Calculated properties

TiNi₄Al₃ (P4/mmm) by r²SCAN => mean imaginary part of the interband dielectric function from 800 to 2500 nm 20
Rh₂IrPt (Pmmm) by r²SCAN => mean imaginary part of the interband dielectric function from 800 to 2500 nm 105
IrAgB (Fdd2) by r²SCAN => mean imaginary part of the interband dielectric function from 800 to 2500 nm 24
ScTiCoRh (P4mm) by r²SCAN => mean imaginary part of the interband dielectric function from 800 to 2500 nm 32
Ti₂InN (R-3m) by r²SCAN => mean imaginary part of the interband dielectric function from 800 to 2500 nm 32
La2Au4AlSi3 (P-4m2) by r²SCAN => mean imaginary part of the interband dielectric function from 800 to 2500 nm 21
CuSe₂ (P6₃/mmc) by r²SCAN => mean imaginary part of the interband dielectric function from 800 to 2500 nm 15
RhIrAl₄ (C2/m) by r²SCAN => mean imaginary part of the interband dielectric function from 800 to 2500 nm 2.5
Y₃S₂ (R-3m) by r²SCAN => mean imaginary part of the interband dielectric function from 800 to 2500 nm 27
Zr₆RuIr (I4/mmm) by r²SCAN => mean imaginary part of the interband dielectric function from 800 to 2500 nm 44
SrCuAlGe₂ (I-4m2) by r²SCAN => mean imaginary part of the interband dielectric function from 800 to 2500 nm 18
NbNi₂Pd (Pmmn) by r²SCAN => mean imaginary part of the interband dielectric function from 800 to 2500 nm 35
Y₂RhAs₂ (P6₃/mmc) by r²SCAN => mean imaginary part of the interband dielectric function from 800 to 2500 nm 22
W₂Mo (Fmmm) by r²SCAN => mean imaginary part of the interband dielectric function from 800 to 2500 nm 22
SrAgZn₂Ge (Imm2) by r²SCAN => mean imaginary part of the interband dielectric function from 800 to 2500 nm 16
Ca₃PtIn₃Ge₂ (P-62m) by r²SCAN => mean imaginary part of the interband dielectric function from 800 to 2500 nm 18
Y₅Te (P4/mmm) by r²SCAN => mean imaginary part of the interband dielectric function from 800 to 2500 nm 32
Ba2Sc2Sb2As (I4/mmm) by r²SCAN+rVV10 => mean imaginary part of the interband dielectric function from 800 to 2500 nm 8.0
Pd9Au2In (P4/mmm) by r²SCAN => mean imaginary part of the interband dielectric function from 800 to 2500 nm 45
AgSn2Te4 (R-3m) by r²SCAN+rVV10 => mean imaginary part of the interband dielectric function from 800 to 2500 nm 23
Ta₃Sb (P4/mmm) by r²SCAN => mean imaginary part of the interband dielectric function from 800 to 2500 nm 34
ScRhIrGa (Pmmm) by r²SCAN => mean imaginary part of the interband dielectric function from 800 to 2500 nm 39
NbRuGa (P-62m) by r²SCAN => mean imaginary part of the interband dielectric function from 800 to 2500 nm 21
Ba₃Ag₂Sn₂ (C2/m) by r²SCAN => mean imaginary part of the interband dielectric function from 800 to 2500 nm 15